With ωB97X-D3(BJ), we obtain for gaseous BO (name: boron monoxide) a zero-point energy correction of 0.120 eV and a harmonic vibrational frequency of 1941 cm⁻¹.

Calculations on gaseous SnCl4(PMe3)⁺ (doublet, in loosely held pieces, cation of: tetrachloro(trimethylphosphine)tin) with ωB97X-D3(BJ) yield a zero-point energy correction of 3.245 eV.

With ωB97X-D3(BJ), we obtain for gaseous Ta(NtBu)(NH2)3⁻ (doublet, anion of: triamido(tert-butylimido)tantalum) (remark: the ion is at best metastable) a zero-point energy correction of 5.420 eV.

Calculations on gaseous HSCH2CH2SH⁺ (doublet, cation of: 1,2-ethanedithiol) with ωB97X-D3(BJ) yield a zero-point energy correction of 2.106 eV.